Simulation summary

P on Si's site with added H near the interface of nitrided SiO2 on 4H-SiC(11-20), 2.2 Å into the 4H-SiC from interface 1 by HSE (remark: one site in one model; its depth differs with its charge; not checked against measurements) → energy to release H into an interstitial site 6.8 Å into 4H-SiC, Fermi level at the 4H-SiC valence-band maximum 1.68 eV, ΔE_b (positive if bound) with respect to H_i 6.8 Å deep in the 4H-SiC, E_F at midgap(4H-SiC) 1.68 eV, binding energy of H (positive for bound) referenced to the H interstitial 6.8 Å deep in 4H-SiC, E_F at the conduction-band minimum of 4H-SiC 0.86 eV